Relaxed structures from a DFT study of Ga on Si's site at the perfect screw dislocation in SiC (F-43m)

They can include metastable forms and reference structures, such as a clean host or a free molecule. Learned potentials proposed many of the starting structures, and made any amorphous part.

The defect in the dipole's cell (C288GaSi287, charge -1), relaxed in r2SCAN:
576
Lattice="16.3671 -15.1168 1.5399 15.8743 15.1168 -1.5401 0 0 12.3218" pbc="T T T"
Si 23.151 7.87 -0.746
C 10.641 7.187 -0.566
C 21.358 7.277 -0.588
Si 10.643 5.307 -0.517
Si 12.421 7.831 -0.461
Si 19.55 10.425 -0.458
C 14.236 4.706 -0.38
C 19.58 4.759 -0.436
Si 16.011 5.356 -0.375
C 16.001 7.243 -0.408
Si 17.779 7.89 -0.437
C 12.42 9.713 -0.432
C 17.77 9.779 -0.396
Si 14.19 10.365 -0.362
Si 14.264 2.82 -0.271
C 14.176 12.249 -0.25
Si 15.934 12.909 -0.219
C 10.922 -0.393 0.048
Si 31.338 0.304 0.023
Si 23.103 0.406 -0.01
C 15.88 14.795 -0.025
Si 4.422 0.37 0.068
C 19.745 -2.814 0.289
Si 10.876 -2.281 0.295
C 4.374 2.249 0.297
Si 27.682 2.777 0.33
Si 21.527 -2.18 0.362
C 25.904 2.117 0.421
C 9.127 -2.991 0.523
Si 6.147 2.871 0.502
Si 9.093 -4.819 0.602
C 6.143 4.755 0.581
C 23.397 -5.351 0.655
Si 24.061 5.345 0.698
C 24.063 7.234 0.741
C 7.283 -5.362 0.842
Si 7.937 5.345 0.813
C 7.942 7.23 0.768
Si 25.189 -4.739 0.891
C 25.2 -2.866 0.896
C 22.257 4.786 0.924
Si 9.735 7.837 0.928
Si 22.256 2.923 1.003
Si 20.462 7.906 0.989
C 20.46 9.798 1.036
Si 5.421 -2.136 1.145
C 8.27 -0.462 1.121
C 9.805 2.144 1.075
C 11.553 4.682 1.068
Si 13.331 5.327 1.135
Si 18.686 5.381 1.113
C 13.323 7.212 1.097
C 18.679 7.27 1.086
Si 15.099 7.86 1.133
Si 11.512 10.347 1.093
C 3.65 -2.799 1.202
Si 26.934 -2.266 1.205
C 20.49 2.25 1.214
Si 11.576 2.796 1.178
C 16.909 4.735 1.175
C 15.091 9.746 1.17
Si 16.864 10.397 1.171
C 15.165 2.192 1.307
Si 16.932 2.847 1.283
C 16.838 12.283 1.285
C 26.839 -0.382 1.471
C 18.749 -0.294 1.533
Si 9.947 0.267 1.462
Si 15.226 0.306 1.51
Si 20.491 0.355 1.453
C 13.473 -0.352 1.556
C 5.318 -0.256 1.576
Si 1.75 0.339 1.551
Si 28.641 0.272 1.554
Si 13.517 -2.238 1.746
C 15.41 -12.925 1.75
Si 17.174 -12.269 1.772
C 17.075 -2.836 1.763
Si 18.845 -2.181 1.776
C 28.6 2.16 1.814
Si 3.474 2.877 1.84
C 17.152 -10.383 1.878
Si 13.572 -9.797 1.917
Si 18.928 -9.735 1.939
Si 15.343 -7.259 1.918
C 15.331 -5.373 1.88
Si 17.107 -4.722 1.877
C 11.753 -2.889 1.851
C 11.79 -10.443 1.984
C 13.564 -7.908 1.955
C 18.919 -7.852 1.963
C 20.69 -5.333 2.007
Si 11.762 -4.774 1.957
C 22.391 -2.82 1.977
Si 8.18 -2.249 2.01
Si 9.982 -7.287 2.123
Si 20.702 -7.21 2.059
C 9.984 -5.407 2.121
Si 22.479 -4.681 2.119
Si 6.997 0.446 2.105
C 7.053 2.309 2.096
Si 24.978 2.803 2.108
C 24.979 4.699 2.166
Si 23.155 7.879 2.335
Si 6.376 -4.695 2.445
C 8.858 4.698 2.428
C 26.104 -5.405 2.466
C 6.385 -2.793 2.539
Si 23.128 0.447 2.527
C 23.166 2.321 2.5
Si 8.859 2.807 2.493
Si 21.363 5.393 2.506
C 10.638 7.204 2.514
C 21.362 7.278 2.496
Ga 24.292 -2.223 2.564
C 19.582 4.761 2.646
Si 10.645 5.318 2.562
Si 12.419 7.839 2.618
Si 17.778 7.888 2.643
C 12.413 9.723 2.648
Si 19.548 10.42 2.621
C 27.873 -2.888 2.738
C 14.232 4.701 2.7
Si 16.009 5.353 2.706
C 16 7.24 2.672
C 17.769 9.775 2.684
Si 14.186 10.37 2.718
Si 2.727 -2.176 2.808
Si 29.631 -2.238 2.844
C 12.481 2.158 2.782
C 17.83 2.225 2.843
Si 14.256 2.814 2.81
Si 19.599 2.873 2.753
C 14.165 12.256 2.83
Si 15.928 12.911 2.862
C 29.592 -0.351 3.039
C 21.433 -0.254 3.015
Si 12.535 0.278 3.045
Si 17.876 0.336 3.042
C 10.731 -0.376 3.133
C 2.63 -0.292 3.058
C 16.126 -0.322 3.078
Si 31.342 0.306 3.083
Si 4.364 0.361 3.141
C 15.867 14.798 3.059
Si 26.058 0.272 3.157
C 18.076 -12.891 3.29
Si 14.498 -12.304 3.324
C 14.417 -2.867 3.302
Si 16.181 -2.209 3.27
C 14.476 -10.414 3.433
Si 16.253 -9.763 3.427
C 18.01 -5.34 3.445
Si 14.437 -4.752 3.413
C 19.752 -2.799 3.387
Si 10.833 -2.252 3.376
Si 21.539 -2.144 3.409
C 4.372 2.251 3.378
Si 27.699 2.802 3.42
C 19.828 -10.357 3.486
C 16.243 -7.875 3.459
Si 12.668 -7.285 3.513
Si 18.023 -7.227 3.486
C 12.664 -5.401 3.483
Si 19.794 -4.69 3.501
C 25.938 2.164 3.527
Si 10.892 -9.808 3.571
Si 21.608 -9.722 3.625
C 10.888 -7.924 3.617
C 21.607 -7.843 3.632
C 9.045 -2.82 3.599
C 24.387 -0.363 3.568
Si 6.136 2.926 3.593
C 23.404 -5.35 3.733
Si 9.064 -4.743 3.679
C 6.138 4.785 3.668
Si 23.4 -7.232 3.788
Si 24.058 5.34 3.778
C 7.944 7.234 3.85
C 24.062 7.231 3.818
C 7.279 -5.345 3.923
Si 7.941 5.351 3.895
Si 25.221 -4.797 3.992
C 22.262 4.76 4.014
Si 9.74 7.829 4.029
C 25.306 -3.003 4.148
Si 22.269 2.87 4.093
C 11.547 4.672 4.147
Si 20.458 7.905 4.07
C 20.453 9.791 4.118
Si 5.422 -2.157 4.223
C 9.785 2.116 4.177
Si 13.329 5.322 4.214
Si 18.684 5.38 4.193
C 13.322 7.209 4.174
C 18.677 7.268 4.167
Si 15.099 7.859 4.212
C 15.092 9.747 4.247
Si 11.517 10.34 4.189
Si 16.866 10.398 4.249
C 3.65 -2.81 4.281
Si 27.002 -2.287 4.314
C 20.494 2.25 4.297
Si 11.567 2.78 4.265
C 16.908 4.735 4.255
C 15.164 2.192 4.384
Si 16.932 2.848 4.361
C 16.842 12.286 4.362
Si 20.547 0.365 4.524
C 13.471 -0.355 4.604
C 27.048 -0.389 4.561
C 5.26 -0.29 4.633
C 18.779 -0.285 4.612
Si 1.748 0.339 4.641
Si 15.222 0.304 4.572
Si 28.736 0.278 4.637
Si 6.979 0.419 4.622
Si 9.901 0.242 4.72
C 15.411 -12.923 4.827
C 17.08 -2.83 4.85
Si 13.513 -2.24 4.814
Si 17.176 -12.268 4.85
C 11.748 -2.895 4.908
Si 18.85 -2.171 4.861
C 28.624 2.167 4.895
Si 3.474 2.877 4.923
C 17.155 -10.381 4.957
Si 13.578 -9.788 5
Si 18.93 -9.733 5.018
C 13.569 -7.9 5.038
C 18.924 -7.849 5.043
Si 15.346 -7.255 5
C 15.335 -5.368 4.964
Si 11.761 -4.778 5.025
Si 17.112 -4.717 4.96
C 11.803 -10.426 5.069
Si 20.708 -7.209 5.137
C 20.7 -5.325 5.086
C 22.491 -2.814 5.089
Si 9.981 -7.289 5.185
C 9.981 -5.408 5.171
Si 22.493 -4.698 5.202
C 24.391 -0.448 5.192
C 7.042 2.24 5.154
Si 24.964 2.798 5.185
C 24.97 4.696 5.249
Si 8.173 -2.301 5.267
Si 23.152 7.87 5.415
Si 6.366 -4.709 5.534
Si 24.311 -2.295 5.483
C 8.85 4.689 5.506
C 26.11 -5.421 5.586
C 6.366 -2.821 5.641
C 8.263 -0.471 5.606
C 23.163 2.247 5.607
Si 8.839 2.799 5.571
Si 10.644 5.303 5.644
Si 21.359 5.396 5.578
C 10.645 7.181 5.596
C 21.359 7.277 5.573
C 19.581 4.76 5.725
Si 12.423 7.829 5.7
Si 17.779 7.89 5.723
C 12.424 9.711 5.73
Si 19.55 10.425 5.702
Si 19.596 2.873 5.831
C 14.236 4.706 5.78
Si 16.011 5.356 5.786
C 16.001 7.243 5.753
C 17.771 9.779 5.764
Si 14.194 10.364 5.8
C 27.891 -2.894 5.857
Si 2.733 -2.17 5.887
Si 29.641 -2.24 5.944
C 12.5 2.162 5.863
C 17.827 2.225 5.923
Si 14.264 2.82 5.889
C 14.182 12.25 5.914
Si 15.939 12.909 5.943
C 2.661 -0.286 6.142
C 21.379 -0.289 6.121
Si 26.025 0.243 6.052
Si 12.618 0.278 6.123
Si 17.871 0.337 6.112
C 15.883 14.796 6.137
C 10.922 -0.393 6.209
C 29.597 -0.352 6.154
C 16.111 -0.32 6.155
Si 31.342 0.306 6.183
Si 4.422 0.37 6.229
Si 23.099 0.423 6.16
Si 16.174 -2.206 6.349
C 18.074 -12.89 6.372
Si 14.51 -12.295 6.406
C 14.406 -2.861 6.382
C 14.484 -10.408 6.513
Si 16.257 -9.76 6.507
C 16.247 -7.873 6.539
C 18.015 -5.34 6.525
Si 14.433 -4.748 6.493
C 19.769 -2.809 6.465
Si 10.876 -2.281 6.456
Si 21.55 -2.158 6.512
C 4.374 2.249 6.458
Si 27.687 2.782 6.491
C 19.828 -10.355 6.568
Si 12.665 -7.281 6.594
Si 18.026 -7.226 6.567
C 12.656 -5.394 6.564
Si 19.798 -4.695 6.583
C 25.909 2.124 6.586
Si 10.887 -9.804 6.651
Si 21.608 -9.715 6.716
C 10.88 -7.911 6.698
C 21.609 -7.835 6.717
C 9.126 -2.991 6.684
Si 6.147 2.871 6.663
C 6.143 4.755 6.741
C 23.402 -5.341 6.82
Si 9.093 -4.818 6.763
Si 23.404 -7.231 6.873
Si 24.062 5.346 6.859
C 7.944 7.228 6.928
C 24.063 7.234 6.902
C 7.283 -5.362 7.003
Si 7.938 5.342 6.974
Si 25.191 -4.738 7.067
C 22.258 4.787 7.088
Si 9.739 7.827 7.087
C 25.17 -2.816 7.162
C 9.805 2.143 7.236
Si 22.259 2.925 7.165
C 11.554 4.678 7.228
C 18.679 7.27 7.247
Si 20.462 7.907 7.151
C 20.459 9.799 7.197
Si 5.421 -2.136 7.306
C 8.27 -0.462 7.282
Si 11.577 2.793 7.339
C 16.909 4.736 7.336
Si 13.332 5.325 7.295
Si 18.685 5.382 7.274
C 13.325 7.21 7.258
Si 15.101 7.859 7.294
C 15.093 9.745 7.331
Si 11.519 10.341 7.254
Si 16.866 10.396 7.332
C 3.651 -2.799 7.363
Si 26.958 -2.254 7.381
C 20.493 2.251 7.377
Si 16.932 2.848 7.444
C 16.842 12.283 7.446
C 15.164 2.193 7.468
C 26.858 -0.374 7.633
Si 9.947 0.266 7.622
Si 20.487 0.356 7.614
C 13.472 -0.352 7.717
C 5.317 -0.256 7.737
C 18.749 -0.293 7.695
Si 1.752 0.339 7.712
Si 15.226 0.306 7.671
Si 28.656 0.278 7.714
C 15.413 -12.922 7.911
Si 17.177 -12.266 7.933
C 17.081 -2.834 7.925
Si 13.516 -2.237 7.907
Si 18.851 -2.177 7.939
C 17.155 -10.379 8.039
C 15.334 -5.371 8.041
Si 17.111 -4.72 8.038
C 11.752 -2.889 8.012
C 28.604 2.162 7.975
Si 3.475 2.876 8.001
C 11.793 -10.439 8.145
Si 13.575 -9.794 8.078
Si 18.931 -9.732 8.1
C 13.566 -7.905 8.116
C 18.925 -7.845 8.125
Si 15.345 -7.257 8.079
Si 11.762 -4.773 8.118
Si 20.71 -7.204 8.22
C 20.705 -5.316 8.171
C 22.504 -2.791 8.201
Si 8.18 -2.249 8.17
Si 9.983 -7.287 8.284
C 9.983 -5.407 8.283
Si 22.5 -4.691 8.297
Si 6.997 0.445 8.266
C 7.053 2.308 8.256
Si 24.98 2.804 8.265
C 24.979 4.697 8.327
Si 23.154 7.879 8.496
C 26.11 -5.414 8.626
Si 6.376 -4.695 8.606
C 8.859 4.696 8.588
C 6.385 -2.793 8.7
Si 24.304 -2.251 8.738
Si 23.114 0.447 8.655
C 23.173 2.315 8.666
Si 8.859 2.806 8.654
Si 10.646 5.313 8.722
Si 21.362 5.393 8.668
C 10.64 7.198 8.673
C 21.361 7.278 8.657
C 19.582 4.761 8.807
C 16 7.24 8.834
Si 12.421 7.835 8.779
Si 17.778 7.888 8.804
C 12.417 9.719 8.808
C 17.77 9.775 8.845
Si 19.548 10.42 8.783
C 27.882 -2.892 8.904
C 12.481 2.158 8.943
Si 19.598 2.874 8.915
C 14.232 4.701 8.862
Si 16.008 5.353 8.867
Si 14.19 10.368 8.879
Si 2.729 -2.175 8.969
Si 29.642 -2.239 9.008
C 17.83 2.225 9.004
Si 14.256 2.813 8.971
C 14.172 12.254 8.991
Si 15.932 12.91 9.023
C 29.596 -0.352 9.202
C 2.631 -0.293 9.219
C 16.125 -0.322 9.238
C 21.433 -0.256 9.179
Si 12.534 0.278 9.207
Si 17.874 0.337 9.204
Si 31.345 0.306 9.245
C 15.868 14.797 9.222
C 10.73 -0.376 9.294
Si 26.066 0.262 9.301
Si 4.365 0.36 9.302
Si 16.179 -2.208 9.429
C 18.077 -12.891 9.451
Si 14.501 -12.302 9.485
C 14.415 -2.867 9.461
C 19.766 -2.799 9.543
Si 10.833 -2.252 9.537
C 4.372 2.25 9.539
C 14.477 -10.412 9.594
C 19.828 -10.358 9.647
Si 16.254 -9.762 9.588
C 16.244 -7.874 9.62
Si 18.024 -7.226 9.648
C 12.663 -5.401 9.643
C 18.013 -5.338 9.605
Si 14.437 -4.752 9.573
Si 21.546 -2.14 9.603
C 24.388 -0.461 9.636
Si 27.695 2.793 9.58
Si 10.892 -9.809 9.732
Si 12.668 -7.286 9.674
Si 19.797 -4.691 9.666
C 25.925 2.144 9.685
Si 21.608 -9.724 9.786
C 10.888 -7.925 9.778
C 21.607 -7.845 9.794
Si 9.063 -4.743 9.84
C 9.044 -2.82 9.76
Si 6.136 2.925 9.754
C 6.138 4.783 9.829
C 23.404 -5.364 9.9
Si 24.056 5.338 9.939
Si 23.4 -7.245 9.953
C 7.943 7.229 10.011
C 24.061 7.23 9.979
C 7.278 -5.345 10.084
Si 25.218 -4.82 10.143
Si 7.941 5.347 10.056
C 25.248 -2.994 10.208
C 22.261 4.757 10.174
Si 9.739 7.825 10.182
Si 20.458 7.905 10.231
C 9.785 2.116 10.338
Si 22.269 2.867 10.257
C 11.547 4.672 10.309
C 13.321 7.209 10.336
C 18.677 7.268 10.328
C 20.452 9.791 10.279
Si 11.516 10.337 10.344
C 3.651 -2.809 10.442
Si 5.423 -2.157 10.384
Si 11.566 2.78 10.427
C 16.908 4.735 10.416
Si 13.329 5.322 10.376
Si 18.683 5.381 10.355
Si 15.099 7.859 10.373
C 15.092 9.746 10.409
Si 16.866 10.398 10.411
Si 26.997 -2.288 10.459
C 15.164 2.192 10.545
C 20.494 2.248 10.458
Si 16.931 2.848 10.523
C 16.842 12.286 10.524
C 27.041 -0.397 10.713
Si 15.222 0.304 10.733
Si 20.546 0.364 10.691
C 13.47 -0.355 10.765
C 5.26 -0.29 10.794
C 18.778 -0.288 10.771
Si 1.748 0.339 10.803
Si 28.734 0.273 10.797
Si 6.979 0.419 10.783
Si 9.901 0.242 10.881
C 15.411 -12.924 10.988
Si 17.176 -12.268 11.012
C 17.077 -2.832 11.004
Si 13.513 -2.241 10.975
Si 18.846 -2.175 11.019
C 17.154 -10.382 11.118
C 15.333 -5.37 11.123
Si 17.109 -4.719 11.12
C 11.748 -2.896 11.069
C 28.619 2.161 11.055
Si 3.473 2.876 11.084
C 11.797 -10.434 11.23
Si 13.576 -9.792 11.161
Si 18.929 -9.735 11.18
C 13.566 -7.904 11.198
C 18.922 -7.851 11.205
Si 15.345 -7.257 11.161
C 20.696 -5.33 11.248
Si 11.76 -4.779 11.186
Si 9.98 -7.29 11.346
Si 20.706 -7.214 11.3
C 9.98 -5.409 11.332
C 22.481 -2.822 11.253
C 24.381 -0.477 11.311
C 7.042 2.24 11.315
Si 24.957 2.793 11.348
Si 22.487 -4.708 11.37
Si 8.173 -2.301 11.428
C 24.968 4.692 11.409
Si 24.305 -2.316 11.637
C 26.109 -5.425 11.729
Si 6.366 -4.709 11.695
Si 8.839 2.799 11.733
C 8.849 4.69 11.668
Si 21.358 5.396 11.738
C 6.367 -2.821 11.803
C 8.263 -0.471 11.768
C 23.162 2.237 11.766
C 27.887 -2.899 12
Si 2.733 -2.17 12.049
C 12.499 2.162 12.024
Si 19.595 2.872 11.993
Si 29.637 -2.243 12.098
C 17.827 2.224 12.083
Si 26.013 0.231 12.205
C 29.59 -0.356 12.314
C 2.661 -0.286 12.303
C 16.111 -0.321 12.315
C 21.378 -0.296 12.283
Si 12.618 0.278 12.284
Si 17.871 0.336 12.273
C 18.074 -12.892 12.533
C 14.406 -2.863 12.541
Si 16.173 -2.208 12.508
Si 14.507 -12.299 12.567
C 14.48 -10.412 12.674
C 19.827 -10.358 12.729
Si 16.254 -9.763 12.668
C 16.243 -7.877 12.7
Si 18.021 -7.23 12.728
C 12.655 -5.395 12.724
C 18.007 -5.345 12.685
Si 14.432 -4.75 12.653
Si 19.788 -4.7 12.744
Si 10.884 -9.807 12.813
Si 12.663 -7.283 12.755
Si 21.606 -9.718 12.877
C 10.878 -7.914 12.859
C 21.605 -7.84 12.878
Si 23.401 -7.233 13.034
